Simulation summary

a free-standing (100) film of 8 cation layers cut from tetragonal (P42/nmc) HfO2, indexed on a 3.6 × 3.6 × 5.2 Å cell, with 3 H2O taken up on each face per 37 Å² cell; r²SCAN+rVV10 (remark: not checked against measurements; it may have no barrier to the lower form; only metastable); effective coordination number (ECoN) of cation layer 1, counted from the surface (average of the two surfaces): 6.4; effective coordination number (ECoN) of cation layer 2, counted from the surface (average of the two surfaces): 7.1; effective coordination number (ECoN) of cation layer 3, counted from the surface (average of the two surfaces): 6.7; effective coordination number (ECoN) of cation layer 4, counted from the surface (average of the two surfaces): 6.8
a free-standing (111) film of 5 cation layers cut from cubic (Fm-3m) ZrO2, at -3% biaxial strain, bare, held to its symmetry; r²SCAN+rVV10 (remark: not checked against measurements; keeps its phase only while its symmetry is held); effective coordination number (ECoN) of cation layer 1, counted from the surface (average of the two surfaces): 7.0; effective coordination number (ECoN) of cation layer 2, counted from the surface (average of the two surfaces): 7.9; effective coordination number (ECoN) of cation layer 3, counted from the surface (average of the two surfaces): 7.9
unsupported 5-cation-layer Hf0.5Zr0.5O2 (-111) slab cleaved from the monoclinic P21/c phase, Hf and Zr in alternate planes, with 6 H2O taken up on each face per 44 Å² cell; r²SCAN+rVV10 (remark: not checked against measurements; some molecules are loosely bound and turn easily; sensitive to the arrangement of H); eff. coordination no., cation layer 1 from the higher-vacuum-level side: 6.8; eff. coordination no., cation layer 2 from the higher-vacuum-level side: 6.7; eff. coordination no., cation layer 3 from the higher-vacuum-level side: 6.7; eff. coordination no., cation layer 4 from the higher-vacuum-level side: 6.7; eff. coordination no., cation layer 5 from the higher-vacuum-level side: 6.8